Relaxed structures from a DFT study of As substituting for Si at the coincidence interface of B20 CoSi(001) with N-terminated TiN(111)

They can include metastable forms and reference structures, such as a clean host or a free molecule. Learned potentials proposed many of the starting structures, and made any amorphous part.

A periodic cell (AsCo72N60Si71Ti45), relaxed in r2SCAN with the first 54 atoms held:
249
Lattice="8.7644 0 0 -4.3822 13.1466 0 0.7467 -0.1852 22.2947" pbc="T T T"
Ti 0.09 1.75 17.892
Ti 5.977 6.956 17.897
Ti 0.124 12.297 17.925
Ti 6.015 1.684 18.019
Ti 1.597 4.384 18.033
Ti 4.493 4.379 17.973
Ti 3.064 6.923 18.027
Ti 3.074 1.722 18.06
Ti 7.395 4.309 18.058
Ti 0.034 7.047 18.051
Ti 1.582 9.596 18.06
Ti 4.477 9.56 18.067
Ti -1.312 9.662 18.142
Ti -2.784 12.291 18.069
Ti 3.059 12.15 18.187
N 5.948 5.239 18.941
N 3.077 0.031 19.008
N 5.958 -0.015 18.958
N 1.532 2.603 18.969
N 4.574 2.638 19.04
N 7.462 2.602 19.043
N 3.011 5.203 19.038
N 0.084 5.272 19.012
N 8.906 0.105 19.114
N 4.559 7.703 19.064
N -1.406 7.953 19.092
N 0.186 10.664 19.104
N 1.567 7.877 19.211
N 3.033 10.432 19.178
N -2.846 10.471 19.238
Co 2.188 0.262 20.638
Si 5.327 7.133 20.629
Co -2.133 9.058 20.647
Co 2.132 9.245 20.639
Co 6.234 0.248 20.744
Si 5.294 2.733 20.652
Si 1.304 2.799 20.677
Si 0.887 11.247 20.675
Si -0.209 4.94 20.756
Co 2.172 4.979 20.778
Co 6.237 5.01 20.767
Si 1.281 7.085 20.806
Si -3.098 11.272 20.809
Si 8.546 0.301 20.894
Co 7.627 2.656 21.034
Co 3.392 11.308 21.538
Si 4.17 0.264 21.617
Si -0.113 9.065 21.648
Si 4.188 4.735 21.657
Co -0.956 6.961 21.7
Si 4.215 9.076 21.666
Co 3.294 2.582 21.787
Co 3.347 6.999 21.851
Co -1.056 11.274 21.852
Co 0.275 1.768 0.301
Co 4.822 1.874 0.508
Si 5.755 4.079 0.538
Si 1.227 4.103 0.638
Co 0.41 6.202 0.632
Co 4.811 10.545 0.625
Co 0.452 10.609 0.635
Si 1.314 12.82 0.609
Si -3.144 12.87 0.633
Co 4.819 6.245 0.674
Si 5.69 8.431 0.673
Si 1.281 8.492 0.718
Si 7.014 1.87 1.283
Si 2.672 1.846 1.483
Co -0.851 3.958 1.539
Co 3.58 3.999 1.545
Si -1.696 6.203 1.456
Si 2.658 10.671 1.468
Co 3.534 12.779 1.523
Si 2.681 6.238 1.555
Co -0.828 8.38 1.575
Co 3.56 8.412 1.597
Si -1.693 10.612 1.571
Co -0.83 12.782 1.554
Co 1.327 0.549 2.788
Co 5.73 0.554 2.765
Si 0.457 2.657 2.809
Si 4.882 2.666 2.807
Co 1.337 4.902 2.805
Co 5.742 4.898 2.784
Co 1.345 9.327 2.844
Co 5.725 9.305 2.844
Si 0.481 7.056 2.875
Si 4.879 7.054 2.872
Si 0.483 11.465 2.872
Si 4.851 11.454 2.859
Si 7.852 0.499 3.638
Si 3.487 0.487 3.672
Co 2.606 2.709 3.692
Co 6.994 2.707 3.694
Si -0.891 4.858 3.658
Si 3.497 4.856 3.666
Co -1.755 7.104 3.726
Co 2.617 7.112 3.736
Si -0.889 9.25 3.712
Si 3.478 9.272 3.705
Co -1.764 11.492 3.748
Co 2.621 11.503 3.725
Co 0.426 1.803 4.967
Co 4.816 1.799 4.973
Si 1.295 4.045 5.013
Si 5.683 4.029 5.011
Co 0.433 6.194 5
Co 4.814 6.184 4.986
Co 0.425 10.593 5.018
Co 4.798 10.587 5.02
Si -3.095 12.809 5.034
Si 1.299 8.443 5.068
Si 5.692 8.438 5.054
Si 1.289 12.805 5.051
Si 2.676 1.836 5.838
Si 7.048 1.845 5.845
Co -0.847 3.995 5.883
Co 3.542 3.972 5.871
Si -1.692 6.245 5.851
Si 2.676 6.243 5.854
Co -0.83 8.396 5.941
Co 3.534 8.398 5.915
Si -1.692 10.627 5.906
Si 2.652 10.646 5.902
Co -0.843 12.745 5.926
Co 3.525 12.751 5.906
Si 0.503 2.688 7.149
Co 5.76 4.885 7.129
Co 1.357 0.517 7.151
Co 5.733 0.511 7.16
Si 4.863 2.629 7.233
Co 1.369 4.919 7.151
Si 4.879 7.06 7.172
Co 1.347 9.338 7.183
Co 5.777 9.298 7.178
Si 4.859 11.45 7.232
Si 0.503 7.097 7.274
Si 0.45 11.423 7.389
Si 3.483 4.807 8.002
Si 7.832 0.445 8.053
Si 3.49 0.476 8.074
Co 2.647 2.7 8.073
Co 7.014 2.751 8.093
Si -0.874 4.871 8.057
Co -1.746 7.054 8.055
Co 2.614 7.092 8.097
Si 3.429 9.192 8.08
Si -0.81 9.221 8.188
Co -1.742 11.419 8.193
Co 2.49 11.519 8.392
Co 0.412 1.847 9.169
Co 4.801 6.107 9.174
Co 4.752 10.529 9.23
Co 0.507 6.155 9.33
Co 4.838 1.809 9.404
Si 1.346 4.047 9.379
Si 5.664 4.026 9.36
Si 5.65 8.379 9.371
Si -3.141 12.848 9.389
Co 0.331 10.42 10.014
As 1.218 12.817 10.101
Si 7.153 1.876 10.217
Si 2.743 6.018 10.229
Co 3.636 8.127 10.247
Co -1.073 8.105 10.263
Si 1.253 8.169 10.282
Co -1.11 12.857 10.255
Si 2.352 1.867 10.357
Co 3.605 3.842 10.412
Co -0.674 4.072 10.385
Si 6.778 5.985 10.392
Si 2.787 10.287 10.356
Si -2.021 10.405 10.372
Co 3.649 12.871 10.351
N 7.372 2.657 11.802
N 3.028 5.242 11.828
N 1.635 2.469 11.925
N 4.482 2.69 11.907
N 0.055 5.173 11.946
N 5.944 -0.094 12.036
N 8.9 -0.053 12.009
N 6.018 5.427 11.964
N 1.539 7.85 12.027
N 4.47 7.93 11.992
N -2.739 10.495 11.986
N 0.168 10.523 11.996
N 3.055 0.016 12.06
N -1.35 7.889 12.092
N 2.983 10.531 12.062
Ti 0.15 3.483 12.891
Ti 7.437 0.853 12.95
Ti 4.503 0.977 12.969
Ti 3.037 3.512 12.989
Ti 5.927 3.566 12.976
Ti 1.512 6.091 13.011
Ti 4.519 6.21 12.979
Ti 3.053 8.744 13.004
Ti 0.093 8.826 12.971
Ti 4.524 11.416 12.986
Ti -1.292 11.454 12.978
Ti 1.575 0.832 13.091
Ti -1.314 6.173 13.12
Ti 5.954 8.755 13.058
Ti 1.556 11.395 13.151
N 5.967 1.772 14.236
N 4.491 4.41 14.24
N 0.103 1.729 14.28
N 3.055 1.755 14.293
N 1.563 4.343 14.253
N 7.429 4.356 14.264
N 0.134 6.996 14.336
N 3.014 7.001 14.288
N 5.949 7.028 14.315
N -1.334 9.645 14.345
N 4.492 9.639 14.328
N -2.804 12.231 14.323
N 0.113 12.259 14.349
N 3.059 12.256 14.316
N 1.568 9.618 14.366
Ti 7.417 2.643 15.44
Ti 3.044 -0.005 15.512
Ti 5.985 0.029 15.5
Ti 1.58 2.616 15.486
Ti 4.509 2.628 15.486
Ti 0.115 5.21 15.539
Ti 3.042 5.252 15.47
Ti 5.95 5.27 15.483
Ti -1.327 7.901 15.536
Ti 1.573 7.879 15.539
Ti 4.473 7.875 15.536
Ti 8.867 -0.056 15.559
Ti -2.801 10.499 15.565
Ti 0.105 10.494 15.565
Ti 3.057 10.492 15.587
N 1.591 0.861 16.733
N 4.506 0.907 16.713
N 7.425 0.866 16.698
N 0.108 3.501 16.69
N 3.031 3.495 16.706
N 5.971 3.496 16.679
N -1.323 6.128 16.711
N 1.561 6.126 16.738
N 4.478 6.103 16.709
N 1.61 11.387 16.749
N 3.031 8.727 16.799
N 0.109 8.781 16.796
N 5.966 8.774 16.761
N -1.359 11.388 16.766
N 4.5 11.366 16.816

A periodic cell (AsCo72N60Si71Ti45), relaxed in r2SCAN with the first 54 atoms held:
249
Lattice="8.7644 0 0 -4.3822 13.1466 0 0.7467 -0.1852 22.2947" pbc="T T T"
Ti 0.09 1.75 17.892
Ti 5.977 6.956 17.897
Ti 0.124 12.297 17.925
Ti 6.015 1.684 18.019
Ti 1.597 4.384 18.033
Ti 4.493 4.379 17.973
Ti 3.064 6.923 18.027
Ti 3.074 1.722 18.06
Ti 7.395 4.309 18.058
Ti 0.034 7.047 18.051
Ti 1.582 9.596 18.06
Ti 4.477 9.56 18.067
Ti -1.312 9.662 18.142
Ti -2.784 12.291 18.069
Ti 3.059 12.15 18.187
N 5.948 5.239 18.941
N 3.077 0.031 19.008
N 5.958 -0.015 18.958
N 1.532 2.603 18.969
N 4.574 2.638 19.04
N 7.462 2.602 19.043
N 3.011 5.203 19.038
N 0.084 5.272 19.012
N 8.906 0.105 19.114
N 4.559 7.703 19.064
N -1.406 7.953 19.092
N 0.186 10.664 19.104
N 1.567 7.877 19.211
N 3.033 10.432 19.178
N -2.846 10.471 19.238
Co 2.188 0.262 20.638
Si 5.327 7.133 20.629
Co -2.133 9.058 20.647
Co 2.132 9.245 20.639
Co 6.234 0.248 20.744
Si 5.294 2.733 20.652
Si 1.304 2.799 20.677
Si 0.887 11.247 20.675
Si -0.209 4.94 20.756
Co 2.172 4.979 20.778
Co 6.237 5.01 20.767
Si 1.281 7.085 20.806
Si -3.098 11.272 20.809
Si 8.546 0.301 20.894
Co 7.627 2.656 21.034
Co 3.392 11.308 21.538
Si 4.17 0.264 21.617
Si -0.113 9.065 21.648
Si 4.188 4.735 21.657
Co -0.956 6.961 21.7
Si 4.215 9.076 21.666
Co 3.294 2.582 21.787
Co 3.347 6.999 21.851
Co -1.056 11.274 21.852
Co 0.275 1.769 0.301
Co 4.822 1.875 0.508
Si 5.755 4.08 0.537
Si 1.227 4.103 0.637
Co 0.411 6.204 0.631
Co 4.811 10.548 0.626
Co 0.452 10.612 0.635
Si 1.315 12.822 0.61
Si -3.144 12.872 0.635
Co 4.82 6.247 0.673
Si 5.691 8.434 0.672
Si 1.281 8.495 0.716
Si 7.014 1.872 1.283
Si 2.672 1.847 1.484
Co -0.85 3.958 1.538
Co 3.581 4 1.544
Si -1.695 6.205 1.455
Si 2.659 10.676 1.467
Co 3.534 12.784 1.525
Si 2.683 6.241 1.554
Co -0.828 8.385 1.573
Co 3.56 8.416 1.596
Si -1.692 10.618 1.572
Co -0.83 12.786 1.556
Co 1.328 0.552 2.793
Co 5.731 0.558 2.768
Si 0.457 2.659 2.811
Si 4.883 2.668 2.807
Co 1.339 4.904 2.803
Co 5.743 4.9 2.781
Co 1.347 9.334 2.841
Co 5.725 9.312 2.841
Si 0.483 7.061 2.869
Si 4.88 7.059 2.867
Si 0.485 11.472 2.873
Si 4.853 11.462 2.861
Si 7.852 0.504 3.644
Si 3.488 0.49 3.678
Co 2.608 2.709 3.693
Co 6.995 2.708 3.695
Si -0.89 4.862 3.653
Si 3.499 4.86 3.662
Co -1.754 7.112 3.72
Co 2.619 7.12 3.731
Si -0.887 9.261 3.708
Si 3.48 9.283 3.702
Co 2.621 11.513 3.726
Co -1.763 11.503 3.752
Co 0.428 1.804 4.974
Co 4.819 1.8 4.977
Si 1.298 4.047 5.006
Si 5.684 4.032 5.007
Co 0.437 6.202 4.992
Co 4.818 6.191 4.98
Si 5.694 8.45 5.047
Co 0.426 10.605 5.017
Co 4.799 10.599 5.022
Si -3.094 12.816 5.047
Si 1.302 8.456 5.06
Si 1.29 12.811 5.065
Si 2.677 1.837 5.844
Si -1.691 6.252 5.836
Si 2.681 6.253 5.843
Si 7.049 1.847 5.854
Co -0.843 3.996 5.869
Co 3.543 3.975 5.865
Co -0.826 8.414 5.93
Co 3.535 8.413 5.911
Si -1.685 10.642 5.91
Si 2.651 10.657 5.898
Co -0.838 12.754 5.945
Co 3.52 12.76 5.926
Co 1.376 4.922 7.136
Co 5.758 4.89 7.122
Co 1.363 0.525 7.171
Co 5.735 0.52 7.188
Si 4.858 2.623 7.229
Si 0.505 2.689 7.154
Si 0.517 7.113 7.248
Si 4.882 7.074 7.157
Co 5.774 9.317 7.167
Co 1.349 9.356 7.177
Si 4.863 11.467 7.236
Si 0.449 11.44 7.429
Si 3.476 4.819 7.987
Si -0.848 4.874 8.006
Co -1.735 7.09 8.019
Si 7.814 0.438 8.096
Si 3.506 0.474 8.109
Co 2.656 2.7 8.083
Co 7.013 2.762 8.097
Co 2.625 7.107 8.079
Si 3.42 9.217 8.082
Si -0.806 9.239 8.184
Co -1.746 11.433 8.202
Co 2.464 11.54 8.44
Co 0.397 1.858 9.18
Co 4.788 6.124 9.161
Co 4.743 10.556 9.234
Si 5.594 3.988 9.31
Co 0.539 6.174 9.296
Si 5.635 8.435 9.336
Co 4.836 1.788 9.445
Si 1.355 4.059 9.374
Si -3.144 12.862 9.41
Co 0.305 10.444 10.01
Si 1.231 12.819 10.142
Si 7.116 1.86 10.22
Si 2.747 6.038 10.231
Co 3.635 8.15 10.241
Co -0.662 4.063 10.345
As 6.786 5.967 10.301
Co -1.091 8.099 10.27
Si 1.255 8.181 10.29
Co -1.083 12.859 10.282
Si 2.347 1.869 10.357
Co 3.588 3.859 10.404
Si 2.761 10.322 10.358
Si -2.026 10.432 10.38
Co 3.638 12.869 10.391
N 7.364 2.655 11.797
N 3.024 5.248 11.83
N 1.636 2.463 11.926
N 4.481 2.696 11.886
N 1.596 13.021 11.923
N 8.913 -0.051 12.021
N 0.07 5.161 11.971
N 1.534 7.853 12.033
N 4.466 7.92 11.992
N -2.742 10.492 11.993
N 0.165 10.521 11.998
N 3.034 -0.002 12.072
N 5.99 5.375 12.056
N -1.343 7.907 12.116
N 2.988 10.519 12.065
Ti 7.438 0.842 12.949
Ti 4.512 0.968 12.875
Ti 0.146 3.476 12.881
Ti 3.034 3.507 12.99
Ti 5.925 3.559 12.991
Ti 1.515 6.089 13.013
Ti 4.51 6.201 13.004
Ti 3.055 8.738 13.005
Ti 0.096 8.828 12.994
Ti -1.291 11.44 12.995
Ti 4.524 11.41 12.993
Ti 1.576 0.828 13.103
Ti -1.315 6.168 13.114
Ti 5.948 8.751 13.053
Ti 1.558 11.382 13.142
N 5.959 1.753 14.225
N 0.1 1.727 14.278
N 3.068 1.747 14.281
N 1.564 4.337 14.257
N 7.43 4.348 14.274
N 4.484 4.4 14.252
N 0.132 6.992 14.341
N 3.009 7 14.298
N 5.949 7.029 14.324
N 4.493 9.636 14.33
N -2.805 12.227 14.331
N 0.121 12.259 14.336
N 3.056 12.257 14.307
N -1.336 9.647 14.352
N 1.569 9.621 14.365
Ti 7.42 2.637 15.445
Ti 3.051 -0.003 15.507
Ti 5.982 0.029 15.484
Ti 1.579 2.612 15.488
Ti 4.511 2.617 15.475
Ti 0.115 5.209 15.541
Ti 3.043 5.247 15.474
Ti 5.948 5.265 15.492
Ti -1.33 7.9 15.54
Ti 1.572 7.88 15.545
Ti 4.468 7.876 15.544
Ti 8.865 -0.056 15.558
Ti -2.801 10.5 15.568
Ti 0.107 10.496 15.57
Ti 3.053 10.494 15.584
N 1.593 0.859 16.731
N 4.506 0.903 16.711
N 7.423 0.863 16.695
N 0.108 3.497 16.689
N 3.032 3.49 16.704
N 5.971 3.49 16.679
N -1.323 6.125 16.713
N 1.56 6.125 16.74
N 4.478 6.102 16.712
N 1.609 11.387 16.749
N 3.031 8.729 16.802
N 0.108 8.782 16.798
N 5.965 8.774 16.764
N -1.358 11.388 16.767
N 4.499 11.366 16.817

A periodic cell (AsCo72N60Si71Ti45), relaxed in r2SCAN with the first 54 atoms held:
249
Lattice="8.7644 0 0 -4.3822 13.1466 0 0.7467 -0.1852 22.2947" pbc="T T T"
Ti 0.09 1.75 17.892
Ti 5.977 6.956 17.897
Ti 0.124 12.297 17.925
Ti 6.015 1.684 18.019
Ti 1.597 4.384 18.033
Ti 4.493 4.379 17.973
Ti 3.064 6.923 18.027
Ti 3.074 1.722 18.06
Ti 7.395 4.309 18.058
Ti 0.034 7.047 18.051
Ti 1.582 9.596 18.06
Ti 4.477 9.56 18.067
Ti -1.312 9.662 18.142
Ti -2.784 12.291 18.069
Ti 3.059 12.15 18.187
N 5.948 5.239 18.941
N 3.077 0.031 19.008
N 5.958 -0.015 18.958
N 1.532 2.603 18.969
N 4.574 2.638 19.04
N 7.462 2.602 19.043
N 3.011 5.203 19.038
N 0.084 5.272 19.012
N 8.906 0.105 19.114
N 4.559 7.703 19.064
N -1.406 7.953 19.092
N 0.186 10.664 19.104
N 1.567 7.877 19.211
N 3.033 10.432 19.178
N -2.846 10.471 19.238
Co 2.188 0.262 20.638
Si 5.327 7.133 20.629
Co -2.133 9.058 20.647
Co 2.132 9.245 20.639
Co 6.234 0.248 20.744
Si 5.294 2.733 20.652
Si 1.304 2.799 20.677
Si 0.887 11.247 20.675
Si -0.209 4.94 20.756
Co 2.172 4.979 20.778
Co 6.237 5.01 20.767
Si 1.281 7.085 20.806
Si -3.098 11.272 20.809
Si 8.546 0.301 20.894
Co 7.627 2.656 21.034
Co 3.392 11.308 21.538
Si 4.17 0.264 21.617
Si -0.113 9.065 21.648
Si 4.188 4.735 21.657
Co -0.956 6.961 21.7
Si 4.215 9.076 21.666
Co 3.294 2.582 21.787
Co 3.347 6.999 21.851
Co -1.056 11.274 21.852
Co 0.274 1.768 0.301
Co 4.821 1.874 0.509
Si 5.754 4.079 0.539
Si 1.226 4.102 0.639
Co 0.41 6.203 0.632
Co 4.811 10.547 0.626
Co 0.452 10.611 0.635
Si 1.314 12.822 0.611
Si -3.144 12.872 0.635
Co 4.819 6.246 0.674
Si 5.69 8.432 0.672
Si 1.281 8.493 0.717
Si 7.014 1.871 1.285
Si 2.671 1.847 1.485
Co -0.851 3.957 1.541
Co 3.58 3.998 1.545
Si -1.697 6.203 1.456
Si 2.658 10.674 1.468
Co 3.534 12.783 1.525
Si 2.681 6.238 1.555
Co -0.828 8.382 1.573
Co 3.559 8.414 1.596
Si -1.692 10.616 1.572
Co -0.831 12.785 1.556
Co 1.327 0.551 2.794
Co 5.731 0.558 2.769
Si 0.456 2.658 2.814
Si 4.881 2.667 2.811
Co 1.337 4.902 2.805
Co 5.742 4.898 2.784
Co 1.345 9.331 2.841
Co 5.724 9.31 2.841
Si 0.48 7.057 2.872
Si 4.879 7.056 2.869
Si 0.484 11.47 2.873
Si 4.852 11.46 2.86
Si 7.851 0.503 3.645
Si 3.488 0.489 3.679
Co 2.606 2.708 3.696
Co 6.994 2.708 3.7
Si -0.893 4.859 3.658
Si 3.497 4.856 3.665
Co -1.756 7.106 3.722
Co 2.616 7.114 3.732
Si -0.889 9.256 3.708
Si 3.478 9.278 3.702
Co 2.62 11.511 3.726
Co -1.763 11.501 3.752
Co 0.425 1.803 4.976
Co 4.817 1.799 4.98
Si 1.295 4.045 5.014
Si 5.682 4.03 5.013
Co 0.432 6.196 4.997
Co 4.815 6.187 4.981
Si 5.691 8.444 5.047
Co 0.421 10.601 5.015
Co 4.798 10.596 5.019
Si -3.095 12.814 5.045
Si 1.297 8.447 5.059
Si 1.289 12.809 5.067
Si 2.679 1.836 5.847
Si -1.693 6.249 5.847
Si 2.678 6.244 5.846
Si 7.046 1.848 5.857
Co -0.848 3.997 5.884
Co 3.543 3.97 5.87
Co -0.833 8.402 5.93
Co 3.536 8.408 5.904
Si -1.691 10.637 5.907
Si 2.649 10.651 5.896
Co -0.837 12.75 5.947
Co 3.517 12.757 5.925
Co 1.365 4.918 7.146
Co 5.758 4.891 7.128
Co 1.367 0.521 7.166
Co 5.733 0.524 7.191
Si 4.859 2.632 7.25
Si 0.503 2.69 7.154
Si 4.878 7.069 7.163
Co 1.338 9.346 7.161
Co 5.772 9.307 7.169
Si 4.864 11.46 7.227
Si 0.501 7.1 7.262
Si 0.448 11.435 7.428
Si 3.481 4.811 7.992
Co -1.746 7.064 8.049
Si 7.815 0.435 8.091
Si 3.515 0.483 8.11
Co 2.652 2.698 8.087
Co 7.008 2.76 8.101
Si -0.877 4.875 8.054
Co 2.627 7.087 8.056
Si 3.415 9.214 8.071
Si -0.828 9.244 8.162
Co -1.746 11.442 8.197
Co 2.467 11.53 8.419
Co 0.399 1.851 9.171
Co 4.799 6.115 9.165
Co 4.762 10.538 9.221
Co 0.503 6.144 9.325
Si 1.343 4.049 9.381
Si 5.665 4.037 9.361
Si 5.637 8.384 9.371
Si -3.136 12.863 9.401
Co 4.849 1.804 9.469
Co 0.279 10.524 10.025
Si 7.123 1.849 10.217
Si 2.764 6.008 10.22
Co 3.613 8.154 10.211
Si 1.235 12.822 10.154
Co -1.106 8.122 10.253
As 1.231 8.217 10.252
Co -1.082 12.868 10.279
Si 2.341 1.868 10.353
Co 3.595 3.85 10.4
Co -0.683 4.068 10.384
Si 6.766 5.991 10.387
Si -2.031 10.414 10.377
Si 2.849 10.424 10.371
Co 3.65 12.854 10.376
N 7.377 2.65 11.792
N 3.031 5.244 11.828
N 1.639 2.467 11.922
N 4.49 2.694 11.865
N 0.058 5.176 11.943
N 1.594 13.024 11.933
N 8.912 -0.051 12.02
N 6.02 5.434 11.962
N 4.455 7.93 11.992
N -2.742 10.495 11.995
N 0.164 10.52 12.011
N 3.036 0.001 12.07
N -1.336 7.899 12.099
N 1.528 7.854 12.106
N 2.981 10.505 12.086
Ti 4.514 0.976 12.872
Ti 0.15 3.478 12.88
Ti 7.441 0.843 12.954
Ti 3.04 3.508 12.987
Ti 5.935 3.563 12.975
Ti 1.511 6.083 13.014
Ti 4.521 6.209 12.976
Ti 3.058 8.737 13.033
Ti 0.089 8.83 13.029
Ti 5.953 8.753 13.04
Ti -1.291 11.443 12.993
Ti 4.527 11.417 12.994
Ti 1.577 0.832 13.1
Ti -1.313 6.178 13.117
Ti 1.555 11.388 13.152
N 5.96 1.762 14.216
N 4.493 4.407 14.233
N 0.101 1.731 14.276
N 3.07 1.75 14.277
N 1.565 4.338 14.251
N 7.43 4.354 14.259
N 0.131 6.991 14.349
N 3.015 6.995 14.299
N 5.949 7.028 14.315
N 4.497 9.637 14.335
N -2.806 12.23 14.33
N 0.119 12.261 14.341
N 3.056 12.26 14.309
N -1.342 9.647 14.355
N 1.568 9.625 14.378
Ti 7.42 2.645 15.438
Ti 3.05 -0.001 15.507
Ti 5.982 0.037 15.484
Ti 1.58 2.615 15.484
Ti 4.512 2.622 15.47
Ti 0.113 5.208 15.537
Ti 3.046 5.247 15.469
Ti 5.947 5.263 15.481
Ti -1.333 7.899 15.543
Ti 4.475 7.872 15.541
Ti 8.864 -0.055 15.559
Ti 1.571 7.876 15.555
Ti -2.802 10.498 15.57
Ti 0.107 10.498 15.577
Ti 3.052 10.496 15.588
N 1.593 0.861 16.73
N 4.506 0.906 16.71
N 7.423 0.868 16.693
N 0.108 3.497 16.688
N 3.033 3.49 16.702
N 5.971 3.493 16.675
N -1.323 6.124 16.711
N 1.562 6.123 16.739
N 4.479 6.1 16.709
N 3.033 8.728 16.803
N 0.107 8.781 16.8
N 5.965 8.774 16.766
N -1.36 11.391 16.768
N 1.61 11.39 16.75
N 4.499 11.369 16.819
